First-principles data

At the PET-MAD-S 1.6 (machine-learned potential) level, orthorhombic TiGeSi (space group Fdd2, no. 43) shows a formation energy of -0.44 eV per atom.
At the PBEsol level, HfV2W3 (space group Cmmm) shows a volume of 15.5 Å³ per atom.
At the GW (G₀W₀@PBE) level, tetragonal MgKSb (space group P4/nmm, no. 129) (biaxial ε∥ = -4.5%, (110) plane) shows a calculated band gap of 2.04 eV.
At the revPBE level, BaAlSiH (space group P3m1) (-0.5% biaxial strain in the (0001) plane) shows an energy relative to the unstrained cell of 0.546 meV/atom and a mean in-plane stress, positive in tension of -0.679 GPa.